Within rev-vdW-DF2, the band of the bend of OH bonded to Si and Y (one mode per cell) at the reacting site before the step Y-O-H* + HfCl4 → Y-O-HfCl3* + HCl (earlier: YCp3 binds at O-H and loses Cp as CpH, then H2O replaces the grafted group's Cp with OH, releasing CpH (twice)) on alpha-cristobalite SiO<sub>2</sub> (101) surface carrying 4.9 × 10¹⁴ single silanols/cm² (simulation cell of 1.6 nm²) (remark: such values missed their lab check in r2SCAN+rVV10; one OH had gained or lost an atom beforehand, which the equation doesn't show) is found to have a harmonic frequency of 911 cm^-1.